First-principles data

formula; symmetry; theory; result
hexagonal PbRa3; No. 194; PBE; "mass density 7.21 g/cc; energy of cohesion 1.93 eV/atom; density of states at the Fermi energy 0.49 per eV per atom"
TlGaTe2; I4/mcm; r2SCAN, of the electrons alone; "birefringence 0.161; optical index n 3.427"
monoclinic SnPb2Br6; No. 12; r2SCAN+rVV10; heat of formation -1.0 eV/atom
monoclinic Cs2Se3S2; No. 8; G0W0 from r2SCAN (with r2SCAN's spin-orbit coupling added); "calculated direct bandgap E_g,dir (G0W0 with SOC) 2.27 eV; smallest vertical gap minus band gap by single-shot GW including spin-orbit effects 0.00 eV"